Calculated properties

crystal	case	theory	remark	result
bare (110) face of RuAl	Cr atom (bonded to 6 C, and to 2 Al of the surface) of intact adsorbed Cr(CO)6, at a coverage of 1.00/nm²	r2SCAN ΔSCF on r2SCAN+rVV10 geometries	not checked against measurements; at best metastable, as a reacted form is lower; less sure for a transition metal in a compound	Cr 2p3/2 binding energy shift relative to Cr bonded to 6 C in gas-phase Cr(CO)6, with the work function of the adsorbate-free surface added -2.96 eV; chromium 2p3/2 chemical shift (initial-state part, relative to chromium bonded to 6 C in Cr(CO)6 vapour, after adding the work function of the surface without adsorbates) -0.27 eV; screening contribution to the Cr 2p3/2 binding energy shift with respect to Cr bound to 6 C in gaseous Cr(CO)6, with the work function of the adsorbate-free surface added -2.69 eV
Ru(0001), with a quarter layer of O in hcp hollows (2×2)	Cr atom (in C5CrO5; bonded to 5 C, and to 3 Ru of the surface) of reacted Cr(CO)6 (split into C5CrO5 (on Ru) and CO (on Ru)), coverage 0.99 per nm²	RPBE ΔSCF on r2SCAN+rVV10 geometries	not checked against measurements; other products may be lower; less sure for a transition metal in a compound	Cr 2p3/2 binding energy shift relative to Cr bonded to 6 C in gas-phase Cr(CO)6, with the work function of the adsorbate-free surface added -2.46 eV
bare (110) face of NiAl	Cr atom (bonded to 6 C) of intact adsorbed Cr(CO)6, at a coverage of 1.08/nm²	PBEsol ΔSCF on r2SCAN+rVV10 geometries	not checked against measurements; at best metastable, as a reacted form is lower; less sure for a transition metal in a compound	Cr 2p3/2 binding energy shift relative to Cr bonded to 6 C in gas-phase Cr(CO)6, with the work function of the adsorbate-free surface added -1.96 eV
clean Cu(111) surface	Cr atom (in C5CrO5; bonded to 5 C, and to 2 Cu of the surface) of reacted Cr(CO)6 (split into C5CrO5 (on Cu) and CO (on Cu)), at a coverage of 1.14/nm²	PBEsol ΔSCF on r2SCAN+rVV10 geometries	not checked against measurements; other products may be lower; less sure for a transition metal in a compound	Cr 2p3/2 binding energy shift relative to Cr bonded to 6 C in gas-phase Cr(CO)6, with the work function of the adsorbate-free surface added -2.46 eV